Simulation summary

Within PBEsol, the Co-Pd compound Co5Pd [Amm2, orthorhombic] (under biaxial strain of +3% in the (001) plane, other dimensions fixed) (remark: doubtful) is found to have an energy relative to the unstrained cell of 30.28 meV/atom.
Sn2C3Si3 [Cm, monoclinic] (+2.25% [001] uniaxial strain) was studied in PET-OMat-S (machine-learned potential), where its volume equals 15.7 Å³/atom.
ordered Ta0.75Nb0.25Co2 [R3m, rhombohedral] was studied in PET-OMat-S (machine-learned potential), where its volume equals 12.6 Å³/atom.
Within PBE, ordered In0.5Al1.5O3 [R3, rhombohedral] is found to have a mean electron mass of 0.35 m_e.